Simulation summary

Compound & Case & Theory & Remark & Result \\
\hline
polar orthorhombic (Pca21) Hf0.5Zr0.5O2 with Sr on 3.12% of the cation sites and compensating vacancies on 1.56% of the O sites & (001) film at -1% biaxial strain, one quasi-random Zr16Hf15SrO63 cell, uniform polarization reversal with the polar and spacer layers swapping roles & r2SCAN & not checked against measurements & ferroelectric switching barrier 61.2 meV per formula unit; energy difference between the reversed and initial states at fixed dopant positions 22.6 meV per formula unit; P_s along c (ΔP/2) 50.5 μC cm⁻² \\
tetragonal SrTiO3 & substitutional cobalt on the titanium site, N↑ − N↓ equivalent to 2 μB at q = +1 and 1 μB at q = 0 & DD-r2SCAN & the same atoms are lower as another defect; the spin is unsure; depends on the cell's size; may include a distortion of the host itself; such barriers missed their lab check, and real ones can be far lower & classical electron capture barrier at charge +1 from the configuration coordinate diagram 1.68 eV; Marcus electron-capture barrier, q = +1 1.55 eV; classical hole capture barrier at charge 0 from the configuration coordinate diagram 0.02 eV; Marcus barrier for hole capture in charge state 0 0.02 eV \\
one F atom on free-standing monolayer h-BN with a four-atom hole (one N and its three neighbours) & at its landing spot on the sheet & rev-vdW-DF2 on r2SCAN+rVV10 geometries & bonds of the sheet break open & net spin moment 1 μB \\
F on O's site in amorphous In-Ga-Zn oxide (In:Ga:Zn = 1:1:2) & mean over 4 sites with 2 Ga + 1 Zn around the replaced O & HSE06 & a learned potential made the glass; not checked against measurements & Fermi level, counted upwards from the conduction band minimum, at which the ion takes two electrons and parts into a neutral O vacancy and a distant ion (charge +1) 0.41 eV \\